Pu4As3P (Pm-3m); PBEsol+SOC; magnetic moment 2.26 μB/atom